{"formula": "Cs2Sr2PAs", "sg": "P4mm", "case": "P_As^{×} center, 24-atom host supercell", "xc": "LDA", "computed largest gap near EF [eV]": 0.895, "computed HOMO-LUMO gap [eV]": 0.895}
{"formula": "Ba2Au3", "sg": "R-3m", "xc": "WC", "mean density of states in a window of roughly ±0.2 eV centred on EF [states/eV per atom]": 0.508}
{"formula": "Ti3MoC4", "sg": "C2/m", "case": "(010) surface, 4.6 Å film", "xc": "HSE06", "computed band gap [eV]": 0.0}
{"formula": "TiMnPtAl", "sg": "F-43m", "xc": "PBEsol", "lowest zone-centre optic mode frequency (negative when imaginary) [cm^-1]": 224.9}